DFT results

| formula | space group | functional | result |
|---|---|---|---|
| Er2Pt | Pnma | r²SCAN | Er-5d N(EF) per eV per Er atom 0.92; Pt-5d N(EF) per eV per Pt atom 0.13 |
| cubic Ti₆AuSb | Pm3̄, #200 | r²SCAN | Ti-3d N(EF) per eV per Ti atom 0.79; Au-5d N(EF) per eV per Au atom 0.051; Sb-5s N(EF) per eV per Sb atom 0.022; Sb-5p N(EF) per eV per Sb atom 0.13 |